Compound & System & Functional & Remark & Shift of the electron barrier (positive if the effective work function rises) [eV] \\
\hline
Y_Hf in an amorphous-HfO2 stack with TiN(001) electrodes on both sides & distance to the outermost electrode plane 2.4 Å, interface 1, neighbours: 1 N, 5 O, sheet density 8.6×10¹³ cm⁻² & hybrid DFT (HSE06) & one site in one model; another form of the defect shifts it differently; only its sign was checked against measurements & 0.34 \\